Simulation summary

Crystal	Space group	Case	Method	Result
TaRh2Cu	#225	-	r²SCAN	lightness (L*) 74; CIELAB a* (+ red, − green) -4; CIE b* -8; CIE 1976 a,b chroma 9
Nb2CuAl3	#194	-	r²SCAN	modulus of rigidity 122 GPa; tensile modulus 292 GPa; Poisson's coefficient ν 0.20; crystallographic density Dx 6.06 g/cm^3; modulus of hydrostatic compression 162 GPa; AU 0.01
Au2Zn	#63	-	r²SCAN	ε2^inter(3 eV) 7.1; ε2^inter(5 eV) 4.6
Na2Sn3F8	#1	-	r²SCAN	formation energy -2.55 eV atom⁻¹
YPdPtAu	Pmmm	-	r²SCAN	dip position in the reflection spectrum 580 nm; reflectivity at the dip 55 %
Cu2C5NH4SCl	#7	-	r²SCAN	⟨V_Bader⟩(N) 13.5 Å3; ⟨V_Bader⟩(H) 6.6 Å3; ⟨V_Bader⟩(Cu) 15.2 Å3; ⟨V_Bader⟩(C) 10.6 Å3; ⟨V_Bader⟩(S) 20.7 Å3; ⟨V_Bader⟩(Cl) 28.8 Å3
Ca2Pd2Si	#15	-	r²SCAN	nearest-neighbour bond length d(Pd–Si) 2.46 Å; nearest-neighbour bond length d(Ca–Pd) 3.03 Å
Hf2Fe3Si4	Cmce	-	r²SCAN	modulus of rigidity 95.8 GPa; tensile modulus 244 GPa; Poisson's coefficient ν 0.28; crystallographic density Dx 8.76 g/cm^3; modulus of hydrostatic compression 180 GPa; AU 0.43
InAl3P4	P-43m	-	r²SCAN	modulus of rigidity 46.2 GPa; tensile modulus 117 GPa; Poisson's coefficient ν 0.27; crystallographic density Dx 3.05 g/cm^3; modulus of hydrostatic compression 84.5 GPa; AU 0.53
TlMnSbSe3	#11	-	r2SCAN+rVV10	number of electrons in occupied 6s states per Tl atom 1.9; occupied Tl 6s band centre relative to the VBM -4.71 eV; number of electrons in occupied 6p states per Tl atom 1.0; number of electrons in occupied 3d states per Mn atom 5.4; occupied Mn 3d band centre relative to the VBM -2.84 eV; number of electrons in occupied 5s states per Sb atom 1.9
YScAg2Ge2	#156	-	r²SCAN	g(EF) 0.12 per eV per atom
Cs2MgZn2S4	#12	-	r2SCAN+rVV10	average net Bader charge per Cs atom 0.79 e; average net Bader charge per Mg atom 1.70 e; average net Bader charge per Zn atom 0.90 e; average net Bader charge per S atom -1.27 e
C6H8MnN10O2	#41	-	r2SCAN+rVV10	mean Mn spin magnetic moment including the spin polarization it induces 5 μ_B
CsPbScCl6	#149	-	HSE	calculated bandgap energy 4.98 eV
LaCo2In9	#191	-	r²SCAN	number of electrons in occupied 5s states per In atom 1.1; occupied In 5s band center relative to the Fermi level -5.88 eV; number of electrons in occupied 5p states per In atom 2.1; occupied In 5p band center relative to the Fermi level -3.75 eV
BaPbP2O7	#62	-	r²SCAN	⟨V_Bader⟩(Ba) 24.0 Å3; ⟨V_Bader⟩(Pb) 21.5 Å3; ⟨V_Bader⟩(P) 2.9 Å3; ⟨V_Bader⟩(O) 16.5 Å3
Fr5ReO6	#12	-	r²SCAN	calculated smallest valence-to-conduction band separation at the same k-point 2.35 eV; calculated SOC-corrected band gap 2.32 eV; calculated minimum direct band gap with spin-orbit coupling 2.36 eV
NiCoS4	#14	-	r²SCAN	C44 73.1 GPa; C55 75.0 GPa; C66 74.9 GPa; C15 -0.4 GPa; C25 -4.9 GPa; C35 7.3 GPa
Hf4GeC2	#63	-	r²SCAN	g(EF) 0.33 per eV per atom
SrIrPdSi2	#119	193Ir Mössbauer spectrum	r²SCAN	δIS (Ir, rel. to Ir metal) 0.15 mm/s
Zn2Ti3O8	#186	-	r²SCAN	nearest-neighbour bond length d(Ti–O) 1.91 Å; nearest-neighbour bond length d(Zn–O) 1.95 Å
Sr2RhAs	#38	-	r2SCAN+rVV10	volume 26.9 Å³/atom
Sb2(SO4)3	#148	-	r2SCAN shifted to the HSE06 gap	threshold energy for direct absorption of 1 per micrometer 5.84 eV; calculated E_onset − Eg 0.05 eV; threshold energy for direct absorption of 10 per micrometer 5.99 eV; coefficient of direct absorption for 589 nm light 0.00 per μm; ideal solar cell efficiency η (thickness L = 0.5 μm, direct absorption) 0.0 %
Nb4P3	Cmcm	-	r²SCAN	⟨V_Bader⟩(Nb) 14.0 Å3; ⟨V_Bader⟩(P) 18.7 Å3
MnFeI4	#112	-	r2SCAN+U+rVV10	magnitude of the spin contribution to the manganese magnetic moment in the presence of SOC 4.50 μ_B; magnitude of the spin contribution to the iron magnetic moment in the presence of SOC 3.57 μ_B; total spin moment (SOC included) 1.00 μB per formula unit
Zr3Ru3Ge2Si	#189	-	r²SCAN	lightness (L*) 77; CIELAB a* (+ red, − green) 2; CIE b* 0.00; CIE 1976 a,b chroma 2
ScTiGa2	#123	-	r²SCAN	nearest-neighbour bond length d(Ti–Ga) 2.80 Å; shortest Sc–Sc bond length 2.91 Å
CaAg4Zn2Al	#166	-	r²SCAN	ε2^inter(0.5 eV) 66; ε2^inter(0.75 eV) 40; ε2^inter(1 eV) 29; ε2^inter(1.25 eV) 17; ε2^inter(1.5 eV) 14; ε2^inter(2 eV) 13
AgCuI2	#31	-	HSE	calculated smallest valence-to-conduction band separation at the same k-point 2.44 eV; calculated SOC-corrected band gap 2.20 eV; calculated minimum direct band gap with spin-orbit coupling 2.20 eV
La6Ir3In	#11	-	r²SCAN	DOS(EF) (with SOC) 0.64 per eV per atom
ZrPdGe	#11	-	r²SCAN	plasma frequency ωp 1.73 eV; rms band velocity at the Fermi level 2.72 ×10⁵ m/s; resistivity–mean free path product (ρλ) 48.4 ×10⁻¹⁶ Ω m²; lowest free-carrier plasma energy 1.26 eV; maximum Drude plasma frequency 2.34 eV; ρλ product along the best axis 29.2 ×10⁻¹⁶ Ω m²
CuB2S4O16	#2	-	r²SCAN	Vzz at the Cu nucleus -18.7 ×10²¹ V/m²; electric field gradient asymmetry η at the copper nucleus 0.23; Cu quadrupolar coupling constant CQ (absolute value) 99.3 MHz; frequency of the uppermost Cu NQR line 50.1 MHz; Vzz at the B nucleus 0.29 ×10²¹ V/m²; electric field gradient asymmetry η at the boron nucleus 0.18